{"compound": "HfZrSn2S8", "space_group": "Cm", "method": "r2SCAN+D3(BJ)+SOC", "remark": "doubtful: it includes the strain energy of another functional's geometry", "energy of mixing from ZrSnS4 and HfSnS4 in the P3m1 structure [meV/atom]": 0.129}